rev-vdW-DF2 predicts that an ordered monolayer of the phosphonic acid C11H26NO3P (R-PO(OH)2 → RPO3H* + ½ H2, R = 11-aminoundecyl) on bare (110)-oriented tantalum surface (3.72 molecules per nm², 2 per cell) (remark: this kind of calculation missed its lab check) has a monolayer thickness d between the uppermost atoms of the uncoated substrate and of the molecules, neglecting H of 13.3 Å.

rev-vdW-DF2 gives an ordered monolayer of the phosphonic acid C10H6F17O3P (R-PO(OH)2 → RPO3* + H2, R = 1H,1H,2H,2H-perfluorodecyl) on bare (111)-oriented rhodium surface (2.3 molecules per nm², 1 per cell) (remark: this kind of calculation missed its lab check) a monolayer thickness d between the uppermost atoms of the uncoated substrate and of the molecules, neglecting H of 11.7 Å.

rev-vdW-DF2 predicts that an ordered monolayer of the thiol C10H5F17S (R-SH → RS* + H*, R = 1H,1H,2H,2H-perfluorodecyl, H* on a surface anion) on clean GaN(10-10) (2.43 molecules per nm², 2 per cell) (remark: this kind of calculation missed its lab check) has a monolayer thickness d between the uppermost atoms of the uncoated substrate and of the molecules, neglecting H of 10.7 Å.

rev-vdW-DF2 predicts that an ordered monolayer of the carboxylic acid C11H5F17O2 (R-COOH → RCOO* + ½ H2, R = 1H,1H,2H,2H-perfluorodecyl) on bare (111)-oriented aluminum surface (2.9 molecules per nm², 1 per cell) (remark: this kind of calculation missed its lab check) has a monolayer thickness d between the uppermost atoms of the uncoated substrate and of the molecules, neglecting H of 12.9 Å.